Compound	Symmetry	Case	Functional	Remark	Result
wurtzite GaN	P63mc	interstitial H, charge 0, spin 1/2, about C3v symmetry, nucleus: N with 4 Ga at 1.94 to 1.96 Å, 2.43 Å from the atom with the most spin, mean of 3 alike	r2SCAN on HSE06 geometries	this charge is never the stable one; in a test radical the isotropic part was over 25% off the all-electron value	a_iso(¹⁴N) 10.6 MHz; axial part b of the ¹⁴N hyperfine interaction (A∥ = a_iso + 2b) 2.59 MHz
WCl₅ on mono-F-terminated Si(100)-(2×1), both dimer atoms carrying one F each	-	coverage 0.85 per nm², intact	RPBE-D3//r2SCAN+rVV10	not checked against measurements	energy of adsorption, negative when adsorption is favorable -0.31 eV
ruthenium	P6₃/mmc	deformation-type intrinsic stacking fault (I2) on (0001), in a short supercell	r²SCAN	rough	normal displacement across the fault (positive for expansion) 0.07 Å
Σ19(116)[11̄0] symmetric tilt GB in bcc Ta	-	-	RPBE	not checked against measurements	work of separation 3.68 J m⁻²
the aqueous reaction HF + Zn(OH)(OIn(OH)2(H2O))(H2O)2 → InF(OH)2(H2O) + Zn(OH)2(H2O)2	-	undissociated molecules at 1 mol/L in pure water, no explicit solvent	ωB97M-V/SMD//B3LYP-D4	checked against only a few measurements; the continuum hydrates HF too weakly	ΔG_rxn at 25 °C 15.8 kJ mol⁻¹; electronic energy change of the reaction 47.6 kJ mol⁻¹
the aqueous reaction H2O2 + V(O)(OH)2(OV(O)(OH)2) → V(O)(OH)3 + V(O)(OH)2(OOH)	-	undissociated molecules at 1 mol/L in pure water, no explicit solvent	LC-ωPBE-D3(BJ)/SMD//B3LYP-D4	checked against only a few measurements	ΔG_rxn at 25 °C 10.3 kJ mol⁻¹
second transition state in the aqueous cleavage of the Al-O bond of [Al(OH)3-OSi(OH)3]⁻ (a cluster model of a silicate of Al) by F⁻	-	3 further explicit waters, etchant at 1 mol/L, a path on which the metal first binds the new group; at this point: Al-O breaks	B3LYP-D4/C-PCM	continuum solvation is poor at so high a charge	distance between the central Al and the leaving O 2.715 Å; magnitude of the unstable-mode frequency 109 cm^-1
EtCpH adsorbed on Ir(211)	-	EtCpH: 1-ethylcyclopentadiene	RPBE//rev-vdW-DF2	the same calculation in rev-vdW-DF2 missed its lab check on binding energies	G_ads (harmonic), 10 Pa, 200 °C -0.42 eV; G_ads (harmonic), 10 Pa, 300 °C -0.12 eV; G_ads (harmonic), 10 Pa, 400 °C 0.18 eV
Pca2_1 ZrO₂(001) ferroelectric capacitor with WSi₂(110) top and bottom electrodes in short circuit	-	8 cation planes thick, tetragonal WSi2 strained to fit the film, abrupt single-domain model, polarization counted from cubic fluorite	TASK on r2SCAN+rVV10 geometries	the same calculation in r2SCAN+rVV10 missed its lab check; the electrode is strained by up to 7.2%; includes any change in the interface's bonding	electron barrier change ΔΦn upon polarization switching (away from the electrode minus toward it) -0.80 eV
amorphous In2O3	-	O atom (neighbours In at 2.01 Å (which has 6 O), In at 2.08 Å (5 O), In at 2.10 Å (5 O); 2.43 Å from the defect) at interstitial H (charge -1; as H on metal; nearest metals In at 1.8 Å, In at 1.9 Å, In at 3.2 Å, In at 3.3 Å and In at 3.4 Å)	LAK on r2SCAN geometries	such values missed their lab check; a learned potential made the glass; usually not the lowest form at this charge; includes a lasting rearrangement of the glass	C_Q (e²qQ/h) of ¹⁷O 3.82 MHz; η (EFG) 0.20
free pair of neutral aluminum and iron atoms	-	lowest electronic state found, relative to the separate atoms	scalar-relativistic MP2	not checked against measurements; far from CCSD(T), as second order isn't enough	interatomic potential at 1.4 Å 7.309 eV
[PtCl(OH)(H₂O)₂](aq)	-	square planar, singlet	B3LYP-D4/C-PCM with no outer waters	-	length of the O–H bond to the most positive H atom 0.974 Å; zero point energy EZP 170.8 kJ mol⁻¹; coordination number of platinum 4
Si₂H₆* → SiH₃SiH₂* + H* on Si-terminated tetragonal MoSi₂(112) with 16.9 preadsorbed Si atoms/nm²	-	1.24 nm² cell	harmonic transition-state theory on rev-vdW-DF2	this method missed its lab check on clean surfaces' barriers; the surface itself rearranges; the layer rearranges into a lower form than its reference; the layer has a lower arrangement that the search missed; counts from the reactant's rearranged layer	log10(kf/s⁻¹) at 200 °C 9.2; log10(kf/s⁻¹) at 300 °C 9.7; log10(kf/s⁻¹) at 400 °C 10.1; log10 of the site-normalized backward rate constant in s⁻¹ at unit coverages, 300 °C -0.9
InGaZnO₄ with an amorphous structure	-	O atom (bonded to 1 Ga and 3 Zn; 3.89 Å from the defect) at interstitial H (charge -1; as a hydroxyl; nearest metals Zn at 2.4 Å, Zn at 2.4 Å, Zn at 2.5 Å, In at 2.7 Å and Ga at 2.8 Å)	HSE06 on r2SCAN geometries	such values missed their lab check; a learned potential made the glass; metals trap two of the electrons, and in HSE06 such forms are almost never as stable as charge +1; includes a lasting rearrangement of the glass	C_Q (e²qQ/h) of ¹⁷O -3.26 MHz
wurtzite-structure ZnO with 33.3% of its cation sites occupied by Ca	-	stress-free, one quasi-random Zn32Ca16O48 cell, single domain	GGA-PBEsol	the same calculation in r2SCAN+rVV10 missed its lab check	piezoelectric modulus d33 46.6 pm/V; piezoelectric modulus d31 -19.3 pm/V; piezoelectric modulus d15 -12.4 pm/V; clamped-film piezoelectric coefficient d33,f along c 15.46 pm/V
a single Cu adatom at a close-packed step, with Co in every second site of its edge, of Cu(100)	-	-	transition-state theory on PBEsol	the same calculation in r2SCAN+rVV10 missed its lab check on barriers; the added element's arrangement is assumed; the prefactor is assumed, and may be tenfold off	exchange rate per path for step descent at 25 °C 370 s⁻¹; exchange rate per path for step descent at 100 °C 38000 s⁻¹; exchange rate per path for step descent at 250 °C 7.5e+06 s⁻¹; exchange rate per path for step descent at 400 °C 1.4e+08 s⁻¹
Al₄Ca	I4/mmm	Ca randomly substituted for Al, 6.0 per 100 lattice sites, or 8% of the Al sites, atoms at rest, averaged over directions	PBEsol + Kubo-Greenwood	not checked against measurements; the lattice partly rebuilt itself on relaxing	residual (zero-temperature) resistivity 136 μΩ cm; residual electrical resistivity normalized by defect concentration 23 μΩ cm per % of sites
surface reaction NbBr(ads) → Nb(ads) + Br(ads) on Si-terminated NbSi₂(101̄2)	-	-	optB88-vdW//rev-vdW-DF2	this method puts whole depositions too far uphill; the surface itself rearranges	reaction energy relative to isolated adsorbed species, without coadsorbate interactions 0.78 eV
bare monoclinic HfO2(-111)	-	surface Hf atom (bonded to 6 O, and to Br of the adsorbate; 1.1 Å below the adsorbate-free surface's top heavy atom) beside intact adsorbed HBr, coverage 0.76 per nm²	PBEsol ΔSCF on r2SCAN+rVV10 geometries	its lab check passed, but had no case like this; its calibration, in a metal, may not carry over; at best metastable, as a reacted form is lower; less sure for a transition metal in a compound	Hf 4f7/2 XPS binding energy referred to the vacuum level of the surface before adsorption and calibrated to a single measured peak 21.50 eV
CH₃-functionalized a-SiO₂ with 4.1 Si-CH₃ sites per nm²	-	C atom (in C7H6O; bonded to 3 C) of reacted benzaldehyde (turned into C8H9O (with CH3 from the slab, on Si)), coverage 0.69 per nm²	PBEsol ΔSCF on r2SCAN+rVV10 geometries	its lab check passed, but had no case like this; one small patch, and a learned potential made the glass; other products may be lower	C 1s XPS binding energy referred to the vacuum level of the surface before adsorption and calibrated to a single measured peak 289.28 eV
the reaction cyclo[CCH(O)CH2CH2CCHCH2CH]* → cyclo[CCH(O)CH2CH2CCHCHCH]* + H* on Rh(211)	-	-	RPBE//rev-vdW-DF2	-	activation barrier relative to the adsorbed reactant 0.53 eV
cleavage of the Si-N bond in SiF₃-N(SiH₃)₂ (Si3N4 cluster model) by aqueous HF in the presence of HCl	-	3 further explicit waters, etchant at 1 mol/L, its parts already together, associative path	ωB97M-V/SMD//B3LYP-D4	this method missed its lab check; ωB97M-V's Si-N barriers are far below those from measured etch rates	Gibbs energy of activation at 25 °C taken as the largest increase from the reactants or any preceding minimum 40.2 kJ mol⁻¹; log10 of the Eyring rate constant per bond (s⁻¹) at 25 °C and 1 M preassociated etchant 5.8
amorphous Al2O3 with 7.2 OH per nm²	-	reaction Ru(tmm)(CO)3 → Ru(tmm)(CO)2* + CO (Ru(tmm)(CO)3 = tricarbonyl(trimethylenemethane)ruthenium), 1.11 nm² cell	r2SCAN+rVV10	this method missed its lab check on barriers; a lower path may exist; one patch of a glass that a learned potential made; the slab has a lower form	ΔE‡ (from the adsorbed state) 1.57 eV; transition-state energy referenced to the reactants at infinite separation 0.79 eV
gas-phase reaction BCl(NH2)2 → B(NH2)2 + Cl	-	-	PBE0-D3(BJ)	-	R(B-Cl_LG) in the reactant, LG = leaving group 1.789 Å; Wiberg-Mayer bond order to the leaving group (total) 1.05; inverse compliance constant of the breaking bond 306 N/m; QTAIM charge of the leaving ligand in the reactant -0.74 e; De (frozen fragment geometries) 520 kJ mol⁻¹
a parallel bilayer of H-MoTe2 in AbA BcB stacking	-	at +4% biaxial strain, sites lettered from the bottom, anions in capitals	rev-vdW-DF2 with spin-orbit coupling	not checked against measurements	calculated energy gap 0.3 eV
gaseous Ru(CO)4(thf)	-	name: tetracarbonyl(tetrahydrofuran)ruthenium	binary-encounter-Bethe (BEB) theory on Hartree-Fock orbitals with an ωB97M-V threshold	not checked against measurements; Hartree-Fock's electronic state may differ from DFT's	total ionisation cross section σ_ion for 8 eV electrons 0.0887 Å²; total ionisation cross section σ_ion for 10 eV electrons 0.686 Å²; total ionisation cross section σ_ion for 12 eV electrons 1.44 Å²; total ionisation cross section σ_ion for 15 eV electrons 2.89 Å²; total ionisation cross section σ_ion for 20 eV electrons 6.93 Å²; total ionisation cross section σ_ion for 30 eV electrons 15.1 Å²
NH₃ on clean MgO(100)	-	coverage 0.71 per nm², intact	RPBE-D3//r2SCAN+rVV10	-	energy of adsorption, negative when adsorption is favorable -0.62 eV
one B atom replacing one Al atom 4.0 Å under the Al-terminated (110) face of Al₃Ti	-	-	r2SCAN+rVV10 on rescaled rev-vdW-DF2 geometries	the same calculation in rev-vdW-DF2 missed its lab check on pure metals	reaction energy of B-for-Al substitution by BH₃ gas, with 3/2 H₂(g) and solid Al as by-products 0.51 eV
the reaction SiF2I* → SiFI* + F* on Ni/Si-terminated NiSi(111)	-	-	harmonic transition-state theory on r2SCAN+rVV10//rev-vdW-DF2	the same calculation in rev-vdW-DF2 missed its lab check on barriers; the surface itself rearranges; an adsorbate has partly split	log10 of the site-normalized backward rate constant in s⁻¹ at unit coverages, 300 °C -1.1
germanium	Fd3̄m	ordered alloy with silicon at a site fraction x = 1/8 on the germanium sublattice, neutral Ge7Si cell of symmetry P-43m, in tension along [111], other stresses relaxed	r²SCAN	-	length of the most stretched Ge–Si bond at 12.5% tensile strain 2.666 Å; length of the most stretched Ge–Si bond at 15% tensile strain 2.729 Å; length of the most stretched Ge–Si bond at 17.5% tensile strain 2.812 Å; length of the most stretched Ge–Si bond at 20% tensile strain 2.900 Å; length of the most stretched Ge–Si bond at 22.5% tensile strain 3.019 Å
amorphous Ga-Zn-O with Ga:Zn = 1:1	-	H atom (of a hydroxyl; nearest O at 1.001 and 1.71 Å; its O has Ga at 1.88 Å (which has 4 O), Zn at 2.07 Å (5 O), Zn at 2.27 Å (5 O)) at interstitial H (charge +1; as a hydroxyl; nearest metals Ga at 2.2 Å, Zn at 2.4 Å, Zn at 2.5 Å, Zn at 2.6 Å and Ga at 2.7 Å)	LAK on r2SCAN geometries	such values missed their lab check, which had only other elements; a learned potential made the glass	²H quadrupolar coupling constant (C_Q) 0.188 MHz; η (EFG) 0.11
O vacancy decorated with 2 F near the interface of amorphous SiO₂ on amorphous InGaZnO₄ (model no. 2)	-	1.3 Å into the amorphous InGaZnO4 from interface 2	HSE06	one site in one model; a lower structure may be missing; not checked against measurements	EB (bound if positive) relative to 2 separate interstitial F atoms at 7.0 Å in a-InGaZnO₄, for EF = E_VBM(a-InGaZnO₄) -3.66 eV; EB (bound if positive) relative to 2 separate interstitial F atoms at 7.0 Å in a-InGaZnO₄, for EF = E_midgap(a-InGaZnO₄) 2.50 eV; energy gained by binding 2 separate interstitial F atoms from 7.0 Å into a-InGaZnO₄ (positive if bound), EF at the bottom of the a-InGaZnO₄ conduction band 2.50 eV